First-principles data

[r2SCAN+rVV10] OsBrCl6 (space group C2/c): mean combined spin moment of each Os atom and the polarization it induces = 3 μ_B
[r2SCAN+rVV10] FrGdSe4 (space group P4/nbm): mean combined spin moment of each Gd atom and the polarization it induces = 7 μ_B
[r²SCAN] VS4At (space group P-1): mean combined spin moment of each V atom and the polarization it induces = 0.49 μ_B
[r2SCAN+U] K2MoF5 (space group C2/c): mean combined spin moment of each Mo atom and the polarization it induces = 3 μ_B